Computed values

According to r2SCAN meta-GGA, In₃Ho in Pm3̄m, #221 has a unscreened plasma energy of free electrons of 6.52 eV, a lowest plasmon of 12.32 eV, a plasmonic quality −ε1/ε2 at 633 nm of 0.47, a sunlight absorbed by an opaque piece of 29 %, a daylight through a 10 nm film of 16 % and a mean interband ε2 from 800 to 2500 nm of 35.